Calculated properties

[r2SCAN+rVV10//rev-vdW-DF2] reaction Si3H8* → SiH3SiH2* + SiH3* on Ni-terminated δ-Ni2Si(100) (axes b < a < c) precovered with 13.4 Si per nm², 1.05 nm² surface supercell (remark: the same calculation in rev-vdW-DF2 missed its lab check on clean surfaces' barriers; the surface itself rearranges): activation energy from the adsorbed reactant = 0.53 eV, activation barrier for the back reaction starting from separately adsorbed products = 2.57 eV, Ea,app (from the gas-phase reactant) = -0.06 eV
[optB86b-vdW] bilayer of GaSe-type Ga2SSe (Se-Ga-Ga-S from the bottom) on GaS in AbbA AccA stacking, atomic planes listed from the bottom, A/B/C for anions, layers strained to share one in-plane unit cell (remark: not checked against measurements; sensitive to the choice of valence shells): total energy relative to AbbA BaaB stacking = 62.33 meV per unit cell, interlayer distance between facing atomic planes = 3.789 Å
[r2SCAN+rVV10] cation-codoped polar orthorhombic HfO2 containing Sc (9.38% of cation sites) and V (9.38% of cation sites), zero stress, one Hf26Sc3V3O64 SQS supercell, best unconstrained minimum-energy path found for switching 32 f.u.: VTS per cation = 33.15 Å³, theoretical electronic band gap (at the transition state) = 2.5 eV
[r2SCAN on HSE06 geometries] alpha-Al2O3 (R-3c), pair made of Ga incorporated on the Al sublattice and C incorporated on the O sublattice, charge -1, spin 1/2, about C1 symmetry, nucleus: O with 4 Al at 1.86 to 1.96 Å, 2.7 Å from the atom with the most spin, mean of 2 alike (remark: in a test radical the isotropic part was over 25% off the all-electron value): isotropic ¹⁷O HFCC = -32.6 MHz, ¹⁷O anisotropic HFCC A_aniso (A∥ = A_iso + 2A_aniso) = -6.38 MHz
[r2SCAN] amorphous indium gallium zinc oxide with an atomic ratio of In:Ga:Zn = 10:1:1, In atom (with a share of the trapped electrons; neighbours O at 2.08, 2.11, 2.14 and 2.30 Å; nearest metal In at 2.86 Å; 1.54 Å from the defect) at an O vacancy (charge 0; the missing O was bonded to 4 In; nearest metals In at 1.5 Å, In at 1.9 Å, In at 2.4 Å, In at 2.6 Å and In at 3.7 Å) (remark: not checked against measurements; a learned potential made the glass; includes a lasting rearrangement of the glass; with the core hole its sign may differ): In 1s binding energy shift in the initial-state approximation, relative to the In mean in the pristine film = 0.13 eV, initial-state In 1s core-level binding energy shift relative to the same atom in the defect-free structure = 0.55 eV
[HSE06-D3(BJ)//r2SCAN+rVV10] amorphous SiO2 with 1.4 free OH per nm², etch step (*O)3SiF + HF(g) + NH3(g) → (*O)2SiF2 + *OH + NH3(g) (HF breaking the Si-O back bond, with NH3 as the proton's relay), at the Si that starts bonded to F at 1.58, O at 1.62, O at 1.64 and O at 1.66 Å, whose 1.66 Å bond breaks, 1.45 nm² cell (remark: r2SCAN+rVV10 missed its lab check on barriers; a barrierless path may exist; a higher saddle may lie on the way; one patch of a glass that a learned potential made; one site of one small amorphous model; other bonds change too; the saddle covers only a later part of the step; the surface is metastable, as it has a lower form): largest forward energy span between any two states of the reaction profile, including desorption = 0.58 eV
[RPBE on r2SCAN geometries] substitutional B on the Cu site in amorphous Cu50Ta50, average over sites (remark: the same calculation in r2SCAN missed its lab check; a learned potential made the glass; only 1 site gave a value; sites were chosen for an easy hop of the host's atom): activation energy offset from copper self-diffusion by vacancy hopping (migration energy difference minus vacancy binding energy) = -0.20 eV
[r2SCAN+rVV10] Mg3CdTe4 (P-43m), interstitial Ru, an ordered alloy: Bader charge of the Ru atom in charge state +2 = 0.12 e, Bader charge of the Ru atom in charge state +1 = -0.09 e, Bader charge of the Ru atom in charge state 0 = -0.32 e, Bader charge of the Ru atom in charge state -1 = -0.73 e
[r2SCAN] non-crystalline Ga-Zn oxide of metal composition Ga:Zn = 1:2, O atom (of a hydroxyl; neighbours Zn at 2.05 Å (which has 4 O), Ga at 2.19 Å (5 O), Zn at 2.19 Å (5 O); H at 0.968 Å; 0.97 Å from the defect) at interstitial H (charge -1; as a hydroxyl; nearest metals Zn at 2.5 Å, Zn at 2.6 Å, Ga at 2.7 Å, Zn at 2.7 Å and Ga at 2.7 Å) (remark: such values missed their lab check; a learned potential made the glass; metals trap two of the electrons, and in HSE06 such forms are almost never as stable as charge +1; includes a lasting rearrangement of the glass): ¹⁷O C_Q = -6.72 MHz, electric-field-gradient (EFG) asymmetry η = 0.31
[HSE06 ΔSCF on r2SCAN+rVV10 geometries] (0001) face of beta-Si3N4 bearing 6.0 NH2 and 6.0 NH species per square nanometre, C atom (in C6H18N3Si; bonded to 3 H and N; one of 6 alike) of the adsorbed product of the step N-H* + SiH(NMe2)3 → N-Si(NMe2)3* + H2, areal coverage of 0.67 per square nanometer (remark: not checked against measurements; the product may have lower forms): C 1s BE shift relative to C coordinated to 3 H and one N in tris(dimethylamino)silane (TDMAS) vapor = -1.10 eV
[rev-vdW-DF2//r2SCAN+rVV10] alpha-PdCl2(110), reaction Pd(PEt3)* + PEt3(g) → Pd(PEt3)2* at a top Pd atom (originally bonded to 4 Cl), surface unit cell of 1.55 nm² (remark: not checked against measurements): ΔE_rxn for the ligand-uptake step = -1.80 eV
[LC-ωPBE-D3(BJ)/SMD//B3LYP-D4] aqueous reaction Si(NH2)3-NH2 + OH⁻ (Si–N scission, SiN_x cluster model), 6 extra explicit H2O, [etchant] = 1 M, associative pathway (remark: this method missed its lab check; ωB97M-V's Si-N barriers are far below those from measured etch rates): ΔG‡(25 °C, largest rise from reactants or any earlier minimum) = 51.4 kJ mol⁻¹, log₁₀(k_TST/s⁻¹) per bond (25 °C, [etchant] = 1 M) = 3.8